DFT results

r2SCAN+rVV10 predicts that an N atom (in C2H6N; bonded to 2 C, and to 2 Cu of the surface) of the adsorbed product of the step Ti(NMe2)4 → Ti(NMe2)3* + NMe2* on clean Cu(100) (coverage 0.99 per nm²) (remark: the product may have lower forms) has a N-C bond distance of 1.46 Å, an adsorbate–surface N–Cu bond length of 2.00 Å and a z coordinate relative to the highest non-hydrogen atom of the slab without adsorbate of 1.7 Å.
r2SCAN+rVV10 predicts that an N atom (bonded to 2 C and Hf; accepting an H bond from O; one of 3 alike) of intact adsorbed Hf(NMe2)4 on hydroxyl-terminated MgO(111) with 13.1 bridging OH groups per square nanometer (coverage 1.09 per nm²) has a N-C bond distance of 1.45 Å, a N-Hf bond distance of 2.10 Å, a H···A hydrogen-bond length (accepted from O) of 1.95 Å and a z coordinate relative to the highest non-hydrogen atom of the slab without adsorbate of 2.7 Å.
DFT-r2SCAN gives the Ti–N complex (Ti_Si–Nᵢ) in 4H-carborundum (4H polytype, charge +2, Cs symmetry) a nitrogen–carbon bond distance in the defect center of 1.263 Å and a total spin moment m_spin of 1 Bohr magnetons.
r2SCAN+rVV10 gives an N atom (bonded to 2 C and Zr, and to Mo of the surface; one of 3 alike) of intact adsorbed Zr(NEtMe)4 on clean Mo(110) (coverage 0.65 per nm²) a N-C bond distance of 1.47 Å, a N-Zr bond distance of 2.19 Å, an adsorbate–surface N–Mo bond length of 2.32 Å and a z coordinate relative to the highest non-hydrogen atom of the slab without adsorbate of 2.5 Å.
r2SCAN+rVV10 gives an N atom (in a molecule with no bond to the surface; bonded to 2 C and W; accepting an H bond from O; one of 2 alike) of intact adsorbed W(NtBu)2(NMe2)2 on SiO₂(101) (α-cristobalite, single SiOH: 4.9 nm⁻²) (coverage 0.61 per nm²) a N-C bond distance of 1.46 Å, a N-W bond distance of 2.01 Å, a H···A hydrogen-bond length (accepted from O) of 1.70 Å and a z coordinate relative to the highest non-hydrogen atom of the slab without adsorbate of 2.2 Å.
r2SCAN+rVV10 predicts that an N atom (bonded to 2 C, and to Al of the surface) of intact adsorbed pyridine on AlN(0001) with 3/4 ML of F (1 ML = one per top-layer Al atom) (coverage 1.00 per nm²) (remark: the slab has an unscreened polarization field; a bond of the surface opens) has a N-C bond distance of 1.35 Å, an adsorbate–surface N–Al bond length of 1.96 Å and a z coordinate relative to the highest non-hydrogen atom of the slab without adsorbate of 0.2 Å.
r2SCAN+rVV10 gives an N atom (bonded to 2 C and Si) of intact adsorbed SiH3(NMe2) on Ru(0001), with a full layer of H in fcc hollows (coverage 0.99 per nm²) a N-C bond distance of 1.46 Å, a N-Si bond distance of 1.76 Å and a z coordinate relative to the highest non-hydrogen atom of the slab without adsorbate of 2.7 Å.
r2SCAN+rVV10 gives an N atom (bonded to 2 C and Si) of intact adsorbed SiH(NMe2)3 on bare monoclinic HfO2(-111) (coverage 0.76 per nm²) a N-C bond distance of 1.45 Å, a N-Si bond distance of 1.75 Å and a z coordinate relative to the highest non-hydrogen atom of the slab without adsorbate of 2.8 Å.
r2SCAN+rVV10 gives an N atom (bonded to 2 C and Hf) of intact adsorbed HfCp(NMe2)3 on clean Rh(111) (coverage 1.01 per nm²) (remark: partly dissociated, with a bond stretched by over 18%) a N-C bond distance of 1.45 Å, a N-Hf bond distance of 2.11 Å and a z coordinate relative to the highest non-hydrogen atom of the slab without adsorbate of 4.5 Å.
r2SCAN+rVV10 predicts that an N atom (in C6H18HfN3; bonded to 2 C and Hf, and to Zr of the surface) of the adsorbed product of the step O-H* + Hf(NMe2)4 → O-Hf(NMe2)3* + HNMe2 on hydroxylated (001) surface of monoclinic ZrO₂ with 7.5 bridging OH groups per nm² (coverage 0.93 per nm²) (remark: the product may have lower forms) has a N-C bond distance of 1.47 Å, a N-Hf bond distance of 2.18 Å, an adsorbate–surface N–Zr bond length of 2.52 Å and a z coordinate relative to the highest non-hydrogen atom of the slab without adsorbate of 1.3 Å.
r2SCAN+rVV10 gives an N atom (in C6H18N3Ti; bonded to 2 C and Ti, and to W of the surface) of the adsorbed product of the step Ti(NMe2)4 → Ti(NMe2)3* + NMe2* on O(2×1)/W(110) with threefold-hollow adsorption at θ_O = 0.5 (coverage 0.88 per nm²) (remark: the product may have lower forms) a N-C bond distance of 1.47 Å, a N-Ti bond distance of 2.09 Å, an adsorbate–surface N–W bond length of 2.34 Å and a z coordinate relative to the highest non-hydrogen atom of the slab without adsorbate of 1.3 Å.
r2SCAN+rVV10 gives an N atom (bonded to 2 C and Al, and to Ir of the surface; one of 2 alike) of intact adsorbed Al(NMe2)3 on clean Ir(111) (coverage 0.98 per nm²) a N-C bond distance of 1.47 Å, a N-Al bond distance of 1.93 Å, an adsorbate–surface N–Ir bond length of 2.17 Å and a z coordinate relative to the highest non-hydrogen atom of the slab without adsorbate of 2.3 Å.
r2SCAN+rVV10 predicts that an N atom (bonded to 2 C and Si) of intact adsorbed SiH3(NiPr2) on clean, distorted cubic TaN(100) surface (coverage 0.65 per nm²) (remark: the thin slab distorts; the surface is metastable, as it has a lower form; at best metastable, as a reacted form is lower) has a N-C bond distance of 1.49 Å, a N-Si bond distance of 1.74 Å and a z coordinate relative to the highest non-hydrogen atom of the slab without adsorbate of 2.4 Å.